{"formula": "Sr2TiO(PO4)2", "sg": "Cc", "case": "Al on Ti's site", "xc": "r2SCAN with HSE06 band edges", "remark": "further charges may be stable", "trap level E_t − E_v (-/0) [eV]": 1.57, "trap depth E_c − E_t (-/0) [eV]": 2.97}
{"formula": "SrZr4P6O24", "sg": "R-3, #148", "case": "Li-for-Sr substitution (Li_Sr)", "xc": "r2SCAN with HSE06 band edges", "remark": "further charges may be stable", "trap level E_t − E_v (-/0) [eV]": 1.38, "trap depth E_c − E_t (-/0) [eV]": 5.03}
{"formula": "antifluorite PtK2Cl6", "sg": "Fm-3m, #225", "case": "interstitial Cl (Cl_i)", "xc": "r2SCAN+rVV10 with HSE06 band edges", "remark": "further charges may be stable", "trap level E_t − E_v (-/+) [eV]": 1.83, "trap depth E_c − E_t (-/+) [eV]": 1.24}
{"formula": "PdGeS3", "sg": "C2/m, #12", "case": "F-for-S substitution (F_S), crystallographic site 4i, (x, y, z) = (0.13, 0, 0.97)", "xc": "HSE06 hybrid DFT", "trap level E_t − E_v (0/+) [eV]": 1.49, "trap depth E_c − E_t (0/+) [eV]": 0.73, "trap level E_t − E_v (-/0) [eV]": 1.62, "trap depth E_c − E_t (-/0) [eV]": 0.61}
{"formula": "CdErCsTe3", "sg": "Cmcm, #63", "case": "Cs-on-Cd antisite defect (Cs_Cd)", "xc": "r2SCAN+rVV10 with HSE06 band edges", "remark": "4f levels left out", "trap level E_t − E_v (0/+) [eV]": 0.43, "trap depth E_c − E_t (0/+) [eV]": 1.77}
{"formula": "Mg3V2O8", "sg": "R-3m", "case": "O vacancy, site 18h at 0.15 0.85 0.58", "xc": "r2SCAN with HSE06 band edges", "remark": "further charges may be stable", "trap level E_t − E_v (0/+) [eV]": 3.71, "trap depth E_c − E_t (0/+) [eV]": 1.27}
{"formula": "SnCa2", "sg": "Pnma, #62", "case": "Na-for-Ca substitution (Na_Ca), Wyckoff 4c, x = 0.16, y = 0.25, z = 0.57", "xc": "HSE06 hybrid DFT", "trap level E_t − E_v (-/0) [eV]": 0.00, "trap depth E_c − E_t (-/0) [eV]": 0.39}
{"formula": "FeSbSe", "sg": "P2_1/c, #14", "case": "As-for-Se substitution (As_Se)", "xc": "r2SCAN with HSE06 band edges", "remark": "Its formation energy is below zero at every Fermi level, so either the crystal takes up this defect in bulk, or a competing phase that would limit it isn't listed", "trap level E_t − E_v (-/0) [eV]": 0.74, "trap depth E_c − E_t (-/0) [eV]": 0.43}
{"formula": "monoclinic Mo2HfO8", "sg": "C2/c, #15", "case": "F-for-O substitution (F_O), 8f (0.09, 0.11, 0.58)", "xc": "r2SCAN with HSE06 band edges", "remark": "further charges may be stable", "trap level E_t − E_v (0/+) [eV]": 3.45, "trap depth E_c − E_t (0/+) [eV]": 0.93}
{"formula": "NbLaNaKO5", "sg": "P4/nmm, #129", "case": "interstitial H (H_i)", "xc": "r2SCAN with HSE06 band edges", "trap level E_t − E_v (-/+) [eV]": 3.31, "trap depth E_c − E_t (-/+) [eV]": 1.76}
{"formula": "Dion–Jacobson Ta3Ba2CsO10", "case": "Sr-for-Cs substitution (Sr_Cs)", "xc": "r2SCAN with HSE06 band edges", "trap level E_t − E_v (0/+) [eV]": 3.37, "trap depth E_c − E_t (0/+) [eV]": 0.01}
{"formula": "MgGaF5", "sg": "C2221", "case": "Li on Mg's site", "xc": "HSE06 hybrid DFT", "remark": "further charges may be stable", "trap level E_t − E_v (-/0) [eV]": 1.31, "trap depth E_c − E_t (-/0) [eV]": 7.03}
{"formula": "Zn2HgS3", "sg": "Fdd2, #43", "case": "interstitial H (H_i)", "xc": "r2SCAN with HSE06 band edges", "remark": "further charges may be stable", "trap level E_t − E_v (-/+) [eV]": 2.06, "trap depth E_c − E_t (-/+) [eV]": 0.04}
{"formula": "delafossite ScCuO2", "sg": "R-3m, #166", "case": "Sc-on-Cu antisite defect (Sc_Cu)", "xc": "r2SCAN with HSE06 band edges", "trap level E_t − E_v (+/2+) [eV]": 2.12, "trap depth E_c − E_t (+/2+) [eV]": 1.47, "trap level E_t − E_v (0/+) [eV]": 2.43, "trap depth E_c − E_t (0/+) [eV]": 1.17, "trap level E_t − E_v (-/0) [eV]": 2.89, "trap depth E_c − E_t (-/0) [eV]": 0.71}
{"formula": "wolframite-type GaTaO4", "sg": "P2/c", "case": "interstitial H", "xc": "r2SCAN with HSE06 band edges", "remark": "further charges may be stable", "trap level E_t − E_v (0/+) [eV]": 4.52, "trap depth E_c − E_t (0/+) [eV]": 0.62}
{"formula": "Sr3Ge2B6O16", "sg": "P-1, #2", "case": "Al-for-Ge substitution (Al_Ge)", "xc": "r2SCAN with HSE06 band edges", "remark": "further charges may be stable", "trap level E_t − E_v (-/0) [eV]": 1.67, "trap depth E_c − E_t (-/0) [eV]": 4.94}